First-principles data

ZrRu2Sn in Fm-3m / r²SCAN / density of states within about 0.2 eV of the Fermi energy 0.086 states/eV per atom
HP1-SiS$_{2}$, -3.6% uniaxial deformation along [001] / PBEsol0 / calculated direct band gap 5.149 eV